Computed values

r2SCAN+U gives CrO(AsO4) in Cc a theoretical density of 3.45 g/cm³. Experimentally, Bi2O3 (P21/c) has a density of 9.371 g/cm³ (α (bismite), X-ray) and a cohesive energy of 1735.6 kJ/mol (298 K, enthalpy of atomisation at 298.15 K). r2SCAN+rVV10 predicts that alpha-Bi2O3 in P21/c has a theoretical density of 9.52 g/cm³ and a cohesive energy of 4.07 eV/atom. DFT (PBEsol) predicts that CaMg9O10 in Pmmm has a theoretical density of 3.54 g/cm³. DFT (PBE) predicts that NbNiAs2 in Pnma has a theoretical density of 7.99 g/cm³, a formation energy ΔE_cp relative to the most competing phases of -13 meV per atom, a cohesive energy of 4.92 eV/atom and a density of states at the Fermi level of 0.42 per eV per atom. As measured, CrF2 (monoclinic, P21/c) has a density of 3.79 g/cm³. r2SCAN+U predicts that CrF2 (chromium difluoride) in P21/c has a theoretical density of 3.36 g/cm³ and a formation energy ΔE_cp relative to the most competing phases of 82 meV per atom. DFT (r2SCAN) gives MgB2C2 in Cmce a theoretical density of 2.44 g/cm³, a formation energy ΔE_cp relative to the most competing phases of -117 meV per atom and a cohesive energy of 6.09 eV/atom. DFT (r2SCAN) gives CsMgPO4 in Pnma a theoretical density of 3.49 g/cm³, a formation energy ΔE_cp relative to the most competing phases of -50 meV per atom and a cohesive energy of 5.18 eV/atom. DFT (r2SCAN) gives MoNiSi in Pnma a theoretical density of 8.06 g/cm³, a cohesive energy of 5.47 eV/atom and a density of states at the Fermi level of 0.55 per eV per atom. r2SCAN+U gives CeCrOsO6 in P-31c a theoretical density of 7.17 g/cm³. DFT (PBE) predicts that MgP2O5F2 in Fdd2 has a theoretical density of 1.22 g/cm³ and a cohesive energy of 5.12 eV/atom. DFT (r2SCAN) predicts that NaSrAgC4 in R3m has a theoretical density of 2.61 g/cm³, a formation energy ΔE_cp relative to the most competing phases of 374 meV per atom and a cohesive energy of 4.90 eV/atom. DFT (r2SCAN) gives NiPd2Be3 in P4/mmm a theoretical density of 8.01 g/cm³, a formation energy ΔE_cp relative to the most competing phases of 15 meV per atom, a cohesive energy of 4.56 eV/atom and a density of states at the Fermi level of 0.28 per eV per atom. DFT (r2SCAN) predicts that La2MoO6 in C2/m has a theoretical density of 6.02 g/cm³, a formation energy ΔE_cp relative to the most competing phases of 51 meV per atom and a cohesive energy of 6.52 eV/atom. DFT (r2SCAN) gives Tl2CrCl4 in I4/mmm a theoretical density of 5.14 g/cm³ and a cohesive energy of 3.13 eV/atom. DFT (r2SCAN) predicts that NaLi2Cl3 in Pnnm has a theoretical density of 1.78 g/cm³ and a cohesive energy of 3.39 eV/atom. DFT (r2SCAN) gives RbMgAuSe2 in Cmme a theoretical density of 5.40 g/cm³, a formation energy ΔE_cp relative to the most competing phases of -6 meV per atom and a cohesive energy of 3.30 eV/atom.